Calculated properties

With r2SCAN, we obtain for Y8Si11 in No. 44 a bulk elastic modulus of 91 GPa.
Calculations on RbAg2AsS4 in No. 23 with r²SCAN+rVV10 yield a bulk elastic modulus of 29 GPa.
With r2SCAN, we obtain for SrZnGe in P-6m2 a bulk elastic modulus of 51 GPa.
Calculations on Y2SnSe in No. 63 with r2SCAN yield a bulk elastic modulus of 73 GPa.
With r²SCAN+rVV10, we obtain for Cs2TaCl4F2 in No. 12 a bulk elastic modulus of 13 GPa.
Calculations on Ni3RhAl4 in No. 123 with r2SCAN yield a bulk elastic modulus of 186 GPa.
Calculations on MgNiP4O12 in C2/c with r²SCAN+U yield a bulk elastic modulus of 71 GPa.
With r2SCAN, we obtain for Ag3TiSe4 in No. 215 a bulk elastic modulus of 23 GPa.
With r2SCAN, we obtain for VCr8 in No. 139 a bulk elastic modulus of 118 GPa.
Calculations on Ca2Rh3In in No. 166 with r2SCAN yield a bulk elastic modulus of 110 GPa.
Calculations on Y2AuSn in Amm2 with r2SCAN yield a bulk elastic modulus of 78 GPa.
With r2SCAN, we obtain for Sc2ZrO5 in Cmcm a bulk elastic modulus of 167 GPa.